Simulation summary

crystal	theory	remark	common logarithm of the pseudo-unimolecular rate constant in s⁻¹ at 200 °C with the co-reactant at 100 Pa	common logarithm of the pseudo-unimolecular rate constant in s⁻¹ at 300 °C with the co-reactant at 100 Pa	common logarithm of the pseudo-unimolecular rate constant in s⁻¹ at 400 °C with the co-reactant at 100 Pa
gas-phase reaction IrBr3 + NH3 → IrBr2(NH2) + HBr	transition-state theory on CCSD(T)//PBE0-D3(BJ)	not checked against measurements; a ground state's spin is unsure; the program warned about an electronic state; the products need a change of spin; the barrier from the reactants' complex may be much higher	-0.6	0.1	0.5
gas-phase reaction TaMe5 + NH3 → TaMe4(NH2) + CH4	transition-state theory on r²SCAN-D4//PBE0-D3(BJ)	not checked against measurements; the barrier from the reactants' complex may be much higher	-1.8	-1.2	-0.7